First-principles data

## GaP, Si substituting for Ga paired with the Ga vacancy, charge +1, spin 3/2, about Cs symmetry, nucleus: Si with 4 P at 2.26 to 2.29 Å, part of the defect, 5.97 Å from the atom with the most spin
HSE06 results
remark: the ground state is unsure; the isotropic part lacks core polarization
weakest principal silicon-29 hyperfine coupling: -0.38 MHz
²⁹Si A-tensor principal component of second-largest magnitude: -0.68 MHz
²⁹Si principal hyperfine coupling constant of largest magnitude: -1.90 MHz

## MgZnO2 (space group Pmc2_1, no. 26), Sb substituting for Zn, chemically ordered alloy
r2SCAN with HSE06 band edges results
remark: an unsure finite-size correction; the host's gap may be too narrow
transition level (+3/+1) above Ev: 1.77 eV
transition level (+3/+1) below Ec: 2.10 eV